Formula; Space group; System; Theory; Remark; Result
InAs; F4̄3m, No. 216; bismuth on an arsenic site at a coherent twin boundary (CTB) on (111), twinned by rotation, not reflection, net charge 0; DFT-r2SCAN; -; "Q_Bader(Bi), site nearest the fault plane -0.50 e; shortest interatomic distance from Bi at the site adjacent to the fault plane (closest site) 2.834 Å; Bader charge on Bi in the bulk-like region far from the fault -0.50 e; shortest interatomic distance to Bi at a site far from the fault 2.834 Å; relaxation volume at a bulk-like site far from the fault plane 17.4 Å3"
Ti₂Rh; I4/mmm, No. 139; single-crystalline, (001) top surface, in-plane current with I ⟂ [100], specularity parameter p = 0 at all surfaces; r2SCAN + a Boltzmann size-effect model; "not checked against measurements; its bulk resistivity comes from a calculation that missed its lab check"; "line resistivity at 295 K (5 nm CD, aspect ratio 1) 38.0 uOhm cm; line resistivity at 295 K (10 nm CD, aspect ratio 1) 22.8 uOhm cm; line resistivity at 295 K (20 nm CD, aspect ratio 1) 15.2 uOhm cm"
formation of the PF₃⁺ fragment ion via e⁻ + Ag(PF₃) → Ag + PF₃⁺ + 2e⁻ in the gas phase; -; -; ωB97M-V//ωB97X-D3(BJ); not checked against measurements; thermochemical threshold at 0 K 11.44 eV
bare amorphous InGaZnO4; -; "reaction Hf(NMe2)3* → Hf(NMe2)2* + NMe2* (further dissociation; following Hf(NMe2)4 → Hf(NMe2)3* + NMe2*; the grafted Hf is bonded to two O of the surface), 1.16 nm² slab cell"; r2SCAN+rVV10; "not checked against measurements; one patch of a glass that a learned potential made; other bonds change too; the initial surface has a lower form"; energy of reaction -0.07 eV
an isolated pair of neutral Ti and Pb atoms; -; lowest electronic state found, relative to the separate atoms; scalar-relativistic MP2; not checked against measurements; "interatomic potential at 0.45 Å 3282.1 eV; interatomic potential at 0.5 Å 2393.3 eV; interatomic potential at 0.6 Å 1339.1 eV; interatomic potential at 0.7 Å 770.8 eV; interatomic potential at 0.8 Å 464.3 eV; interatomic potential at 0.9 Å 292.2 eV"
CH₄/anatase-TiO₂(101), clean surface; -; non-dissociative adsorption, θ = 0.86 nm⁻²; RPA@PBEsol//r2SCAN+rVV10; -; adsorption energy (negative if bound) -0.16 eV
the gas-phase ion-pair formation e⁻ + SnCl3Br → SnCl2Br⁺ + Cl⁻ + e⁻; -; -; CCSD(T)//ωB97X-D3(BJ); not checked against measurements; thermochemical threshold at 0 K 8.53 eV
glassy Ga₂O₃; -; "O atom (bonded to 3 Ga; 3.35 Å from the defect) at an O vacancy holding two H (charge +2; as one H on metal and a hydroxyl; the missing O was bonded to 3 Ga; nearest metals Ga at 1.8 Å, Ga at 1.9 Å, Ga at 2.4 Å, Ga at 3.1 Å and Ga at 3.5 Å)"; HSE06 on r2SCAN geometries; "such values missed their lab check; a learned potential made the glass"; oxygen-17 quadrupolar coupling C_Q 6.29 MHz
SiF₂ + Br⁺ dissociation channel of isolated SiF₂Br⁺; -; -; ωB97M-V//ωB97X-D3(BJ); not checked against measurements; dissociation energy at 0 K 5.10 eV
the reaction SiF3I* → SiF3* + I* on Ru/Si-terminated CsCl-type RuSi(110); -; -; harmonic transition-state theory on r2SCAN+rVV10//rev-vdW-DF2; the same calculation in rev-vdW-DF2 missed its lab check on barriers; "log10 k_f(200 °C) in s⁻¹ 8.7; log10 k_f(300 °C) in s⁻¹ 9.3; log10 k_f(400 °C) in s⁻¹ 9.8; lg(k_rev/s⁻¹) at 300 °C, site-normalised, unit coverages -4.2; log10 of the reactive sticking coefficient at 300 °C -1.9"
a-In–Ga–Zn–O with cation ratio In:Ga:Zn = 2:1:2; -; "O atom (of a hydroxyl; neighbours In at 2.08 Å (which has 4 O), In at 2.15 Å (6 O); H at 0.985 Å; 0.98 Å from the defect) at interstitial H (charge +1; as a hydroxyl; nearest metals Ga at 2.4 Å, In at 2.4 Å, In at 2.7 Å, Zn at 2.8 Å and Zn at 3.0 Å), spectral broadening 1 eV, measured ZnO peak used as the energy calibration standard"; r2SCAN with a full core hole; "not checked against measurements; a learned potential made the glass"; "σ_peak (O K-edge absorption, 1st of 3 peaks) 0.78 Mb; cross section at the 2nd of 3 maxima in the O K-edge NEXAFS 1.22 Mb; σ_peak (O K-edge XAS, peak 3 of 3) 0.35 Mb"
Cu at the (11-21)[1-100] symmetric tilt grain boundary in hcp Ru; -; substituting for Ru, 1.19 solute atoms per nm²; r2SCAN + Landauer transport; "this method missed its lab check on pure metals' clean boundaries; may not be converged"; "segregation-induced change in GB specific resistance 0.064 fΩ m²; areal resistance 0.460 fΩ m²; electron reflection coefficient R (mean) 41.9 %; Landauer–Büttiker conductance per unit area 0.9099 ×10¹⁵ S/m²"
gas-phase reaction Al(OEt)3 → AlH(OEt)2 + MeCHO; -; -; ωB97M(2)//PBE0-D3(BJ); not checked against measurements; ΔrH(298 K) 182.0 kJ/mol
surface reaction AlHCl_ads → AlH_ads + Cl_ads on single-crystal Mo(110); -; -; harmonic transition-state theory on optB88-vdW//rev-vdW-DF2; "the same calculation in rev-vdW-DF2 missed its lab check on barriers; further bonds break past the saddle"; "log10 k_f(200 °C) in s⁻¹ 8.2; log10 k_f(300 °C) in s⁻¹ 8.8; log10 k_f(400 °C) in s⁻¹ 9.3; lg(k_rev/s⁻¹) at 300 °C, site-normalised, unit coverages 8.3"
the gas-phase dissociation In(OH2)⁺ → In + H2O⁺; -; -; ωB97M-V//ωB97X-D3(BJ); not checked against measurements; dissociation energy at 0 K 7.57 eV
tetragonal P42/nmc ZrO₂ with Ti substituting 6.25% of the cations; -; epitaxial constraint: polar phase (001), biaxial strain -1%, orientation of lowest energy for this phase, 1 SQS, Zr₃₀Ti₂O₆₄; DFT-PBEsol; not checked against measurements; "smallest of the three pseudocubic lattice parameters 4.980 Å; intermediate pseudocubic lattice parameter 5.082 Å; largest of the three pseudocubic cell lengths 5.196 Å"
Nb(110) with 4.9 Cl per nm² on its terrace; -; etch step *NbOCl2 + *Cl → NbOCl3(g) (the Nb is an adatom, and takes Cl from the terrace), 1.23 nm² cell; rev-vdW-DF2//r2SCAN+rVV10; not checked against measurements; energy to desorb the gaseous product 4.48 eV
added Mn atom in a-SiO₂; -; q = +1, E_F = E_g/2 above the VBM, average of the lowest-energy sites of all cells; DD-PBE0 on r2SCAN geometries; "not checked against measurements; a learned potential made the glass"; solution energy relative to a free manganese atom -1.53 eV
MoO(NH₂)Cl/β-Mo₂N(001) (mixed Mo/N termination); -; -; RPBE//rev-vdW-DF2; the same calculation in rev-vdW-DF2 missed its lab check; energy of formation from Mo(s), HCl(g), NH₃(g), H₂O(g) and H₂(g) -2.23 eV
BN; F-43m; interstitial O, neutral; r2SCAN + T-matrix; not checked against measurements; resonant frequency of phonon–defect scattering 7.7 THz
CH₃CH₂CH₂CH₃ adsorbed on the (131) surface of C54-phase TiSi₂ with mixed Si/Ti termination (lattice parameters a < b < c); -; -; rev-vdW-DF2; this method missed its lab check on binding energies; "Gibbs free energy change on adsorption (harmonic) at 200 °C and 10 Pa 0.48 eV; Gibbs free energy change on adsorption (harmonic) at 300 °C and 10 Pa 0.73 eV; Gibbs free energy change on adsorption (harmonic) at 400 °C and 10 Pa 0.98 eV"
hexagonal GaN; -; Cu-for-Ga substitution, defect charge -1, spin moment 1 μ_B, scattering by free carriers excluded, direction-averaged; r2SCAN + T-matrix and Boltzmann transport; "this method missed its lab check on dopants that give free carriers; the defect's scattering is probably a little low; leaves out scattering by the defect's spin or reorientation"; "concentration of defects at which the phonon thermal conductivity at room temperature falls by 10% 1.9e+18 cm⁻³; concentration of defects at which the phonon thermal conductivity at room temperature falls by 50% 3.2e+19 cm⁻³"
amorphous GaZnO_x (Ga/Zn = 1/2); -; "H atom (of a hydroxyl; nearest O at 1.010 and 1.58 Å; its O has Ga at 1.85 Å (which has 4 O), Zn at 1.97 Å (4 O)) at interstitial H (charge -1; as a hydroxyl; nearest metals Zn at 2.4 Å, Ga at 2.4 Å, Zn at 2.4 Å, Zn at 2.7 Å and Zn at 2.7 Å)"; LAK on r2SCAN geometries; "such values missed their lab check, which had only other elements; a learned potential made the glass; metals trap two of the electrons, and in HSE06 such forms are almost never as stable as charge +1"; "²H QCC (C_Q) 0.161 MHz; EFG asymmetry parameter η 0.10"
V_O defect in the interface region of a-HfO₂ on a-In₃GaZn₂O₈; -; site in the amorphous HfO₂ film, 2.0 Å off interface 1, bonds to 2 hafnium and 1 zinc; TASK; "one site in one model; one charge is only metastable; the carrier is trapped on other atoms nearby; not converged with the cell's size; a lower structure may be missing; the same calculation in HSE06 missed its lab check"; +2/+1 trap level above the valence band edge of amorphous In₃GaZn₂O₈ 2.45 eV
process e⁻ + InH₂(OH) → InH₂ + OH⁻ (dissociative attachment, gas phase); -; -; CCSD(T)//ωB97X-D3(BJ); not checked against measurements; thermochemical threshold at 0 K 2.21 eV
ZnO (P63mc) with Sb on 1.39% of the Zn sites (5.9×10²⁰ cm⁻³); -; periodic array of neutral dopants, at the undoped r2SCAN lattice, site symmetry 3m, no spin-orbit coupling; LAK on r2SCAN geometries; "not checked against measurements; another form is close in energy, and other methods may prefer it"; "ε_F − ε_c for rigid undoped-host bands at matched electron concentration 0.835 eV; rigid-band density of states at the Fermi level of the undoped host at the same electron concentration 1.4e+21 per eV per cm³"
an adlayer of CH3C on Al/Co-terminated CoAl(110); -; 0.91 nm² cell; rev-vdW-DF2; "not checked against measurements; a forced packing, past saturation"; adlayer formation energy per adsorbate at 9.9/nm², with gaseous CH₄ and H₂ as reference states 2.11 eV
the Σ17 (223)[1-10] symmetric tilt grain boundary in rock-salt TaC; -; -; DFT-r2SCAN; -; largest interstitial void radius, measured to the nearest nucleus 2.00 Å
WSi2; I4/mmm; C11b structure, in shear on (010) along [100], other stresses relaxed; DFT-r2SCAN; -; "strain normal to the shear plane at 1.4% shear strain 0.0 %; strain normal to the shear plane at 3.5% shear strain 0.1 %; strain normal to the shear plane at 7% shear strain 0.4 %; strain normal to the shear plane at 10.5% shear strain 1.0 %; strain normal to the shear plane at 14% shear strain 1.8 %"
rutile TiO₂ with 1 Ti replaced by Zn and 2 by Ta in a supercell of 8 formula units; -; T = 0 K, single domain, strain fixed at the zero-stress geometry, most favorable configuration found, SG Imm2, ideal rutile cell axes, a ≤ b; DFT-PBEsol; "the same calculation in r2SCAN+rVV10 missed its lab check; functionals disagree on whether it's polar; the cell is polar, so this may be a frozen ferroelectric's response; undoped rutile TiO2 comes out much too soft"; "average static dielectric constant 192; ε_s along a 188; static κ along the b axis 188; c-axis static dielectric constant 200"
isolated system of one neutral hydrogen atom and one neutral iodine atom; -; lowest state found, E(AB) − E(A) − E(B); scalar-relativistic Hartree-Fock; not checked against measurements; "interatomic potential at 0.25 Å 701.4 eV; interatomic potential at 0.3 Å 472.0 eV; interatomic potential at 0.35 Å 326.6 eV; interatomic potential at 0.4 Å 232.7 eV; interatomic potential at 0.45 Å 170.7 eV; interatomic potential at 0.5 Å 128.4 eV"
zinc-blende SiC; -; I-for-C substitution, charge state +3; DFT-r2SCAN; -; diagonal element of the isotropic on-site force-constant matrix of I 20.8 eV/Å²